## BaCaAsBr in R-3m
LAK results
ΔEf: -1.81 eV per atom

## Lu2AlNbO7 in Cm
r2SCAN meta-GGA results
ΔEf: -3.48 eV per atom

## AgNaZn3O4 in Cm
DFT-LDA results
remark: doubtful: it includes the strain energy of another functional's geometry
ΔEf: -1.46 eV per atom

## CaCu3Si2 in P6/mmm
HSE06 hybrid DFT results
remark: doubtful: it includes the strain energy of another functional's geometry
ΔEf: -0.17 eV per atom

## Sr4Te3S in Pm-3m
DFT-LDA results
remark: doubtful: it includes the strain energy of another functional's geometry
ΔEf: -1.81 eV per atom

## ZrIr2Co in P4/mmm
r2SCAN meta-GGA results
ΔEf: -0.53 eV per atom

## ZrSi2GeO8 in Cm
r2SCAN meta-GGA results
ΔEf: -2.63 eV per atom

## CoPtSi4 in P4/mmm
PET-OMat-S (machine-learned potential) results
ΔEf: -0.46 eV per atom

## Ba3GeBr2 in Immm
PET-OMat-S (machine-learned potential) results
ΔEf: -1.45 eV per atom

## Y5Mn3Sb8 in R-3m
r2SCAN meta-GGA results
ΔEf: -0.80 eV per atom

## Ag6CdGa in P4/mmm
DFT-LDA results
ΔEf: -0.04 eV per atom

## HfVSe3Te in Pm
r2SCAN+rVV10 results
ΔEf: -1.05 eV per atom

## PdSnSe4 in P2_1/c
rVV10 results
ΔEf: -0.22 eV per atom

## Zn8SeTe7 in R3m
PBEsol+D3 results
remark: doubtful: it includes the strain energy of another functional's geometry
ΔEf: -0.23 eV per atom

## Ag2CdSnSe2Te2 in Ama2
DFT (PBEsol) results
ΔEf: -0.15 eV per atom

## SnWSSe3 in Pm
MS-PBEl results
remark: doubtful: it includes the strain energy of another functional's geometry
ΔEf: -0.22 eV per atom

## Sr2CaCoS6 in P2_1/c
r2SCAN+rVV10 results
ΔEf: -1.47 eV per atom

## ZnRh7 in Fm-3m
DFT (PBEsol) results
ΔEf: -0.07 eV per atom

## Mg2SSe in I41/amd
MACE-MPA-0 (machine-learned potential) results
ΔEf: -1.32 eV per atom

## Cu2HfTe3 in P2_1/m
r2SCAN meta-GGA results
remark: doubtful: it includes the strain energy of another functional's geometry
ΔEf: -0.54 eV per atom

## Zr2S3Se in Pm
revTPSS results
remark: doubtful: it includes the strain energy of another functional's geometry
ΔEf: -1.54 eV per atom

## FrCrSe2 in R-3m
r2SCAN meta-GGA results
ΔEf: -1.01 eV per atom

## CsGaSe2 in C2/c
SevenNet-l3i5+D3(BJ) (machine-learned potential) results
ΔEf: -0.99 eV per atom

## AuSnBi in C2
r2SCAN+D3(BJ) results
remark: doubtful: it includes the strain energy of another functional's geometry
ΔEf: 0.03 eV per atom